DFT results

CaGe4O9 in C2 | DFT-HSE06 | calculated energy gap: 5.24 eV
MgPdF6 in Fm-3m | DD-RSH-CAM with spin-orbit coupling | calculated energy gap: 8.18 eV
hafnium(II) chloride (HfCl2) in R3m | HSE06+D3 | calculated energy gap: 1.41 eV
Mg2HgZnTe4 in I-42m | DFT-HSE06 | calculated energy gap: 1.90 eV
Sr2Ir2Ge in Immm | DFT-r2SCAN | calculated energy gap: 0.00 eV
LaPtBr in P-3m1 | DFT-HSE06 | calculated energy gap: 1.53 eV
EuGd2S4 in I-42d | DFT-HSE06 | calculated energy gap: 1.63 eV
antifluorite Na2S in Fm-3m | GW (G0W0@r2SCAN) | calculated energy gap: 4.77 eV
Rb2AgRhCl6 in P-3m1 | r2SCAN+rVV10 | calculated energy gap: 1.53 eV
MgMnTe2 in R-3m | DFT-HSE06 | calculated energy gap: 0.87 eV
Ag2ZnSiTe4 in I-4 | DD-r2SCANH with spin-orbit coupling | calculated energy gap: 1.42 eV
beryllium phosphorus nitride (BeP2N4) in Fd-3m | DD-RSH-CAM | calculated energy gap: 5.75 eV